Computed values

SiO2(101) (α-cristobalite, 4.9 Cl/nm²), etch step (*O)3SiCl + HF(g) → (*O)2SiClF + *OH (HF breaking the Si-O back bond), A_cell = 1.63 nm² by r2SCAN+rVV10 => zero-point correction to the activation barrier (from the adsorbed state) -0.05 eV, zero-point correction to the transition-state energy (relative to the separated reactants) 0.01 eV, zero-point correction to the adsorption energy before reaction 0.06 eV, zero-point correction to the reaction energy (from the separated reactants to the product) 0.10 eV
bare Si(100), with buckled dimers (p(2×2)), reaction ZrCp(NMe2)3 → Zr(C5H5)(NMe2)2* + NMe2* (dissociative adsorption), 1.18 nm² cell by r2SCAN+rVV10 (remark: crowded by its periodic images) => zero-point correction to the activation barrier (from the adsorbed state) -0.02 eV, zero-point correction to the transition-state energy (relative to the separated reactants) 0.06 eV
clean Ge(111)-(2×2) with adatoms, reaction In(CH3)3(g) → In(CH3)2* + CH3* (dissociative adsorption; In(CH3)2 goes to the Ge rest atom and CH3 to the Ge adatom) at an adatom and the nearest rest atom (bare Ge and bare Ge), in-plane supercell area 1.66 nm² by r2SCAN+rVV10 => zero-point correction to the activation barrier (from the adsorbed state) -0.01 eV, zero-point correction to the transition-state energy (relative to the separated reactants) -0.01 eV, zero-point correction to the adsorption energy before reaction 0.01 eV, zero-point correction to the reaction energy (from the separated reactants to the product) 0.05 eV
fluorinated α-Al2O3(0001), θ(F) = 10.2 nm⁻², ligand transfer F* + Si(CH3)3(NMe2) → NMe2* + SiF(CH3)3, which hands NMe2 to a top Al atom (originally bonded to 2 O and 2 F), 1.37 nm² slab cell by r2SCAN+rVV10 (remark: the starting site has a lower form) => zero-point correction to the activation barrier (from the adsorbed state) -0.02 eV, zero-point correction to the transition-state energy (relative to the separated reactants) -0.02 eV, zero-point correction to the adsorption energy before reaction 0.01 eV, zero-point correction to the reaction energy (from the separated reactants to the separated products) 0.00 eV